{"formula": "hydroxylated (0001) slab of wurtzite ZnO (bridging OH: 5.6 nm⁻²)", "case": "surface Zn atom (bonded to 4 O, and to O of the adsorbate; 1.1 Å below the adsorbate-free surface's top heavy atom) beside adsorbed atomic O, coverage 0.92 per nm²", "xc": "HSE06 ΔSCF on r2SCAN+rVV10 geometries", "remark": "the slab has an unscreened polarization field; the slab's own field lowers the top's lines by roughly 0.2 eV against the substrate's; its calibration, in a metal, may not carry over; a bond of the surface opens", "Zn 2p3/2 binding energy (referenced to the vacuum level of the adsorbate-free surface, calibrated to one measured line) [eV]": 1024.41}